First-principles data

Q: What does ωB97M-V//ωB97X-D3(BJ) give for gaseous Sb(tBu)Cl2 (name: (tert-butyl)dichloroantimony)?
A: The Sb 5p contribution to the orbital from which the electron is removed in vertical ionisation is 37 %, the C 2p contribution to the orbital from which the electron is removed in vertical ionisation is 30 %, the Cl 3p contribution to the orbital from which the electron is removed in vertical ionisation is 16 %, the H 1s contribution to the orbital from which the electron is removed in vertical ionisation is 8 %, the Sb 5s contribution to the orbital from which the electron is removed in vertical ionisation is 6 % and the root-mean-square radius of the orbital emptied on vertical ionisation is 2.2 angstrom.